Calculated properties

When Cu at the Σ5 (210)[001] symmetric tilt grain boundary in fcc Rh (substituting for Rh 3.7 Å from the boundary plane, one solute atom per 0.81 nm²) is calculated with r²SCAN (remark: this method missed its lab check), the segregation energy ΔE_seg from a bulk Rh substitutional site (negative if bound) is -0.15 eV.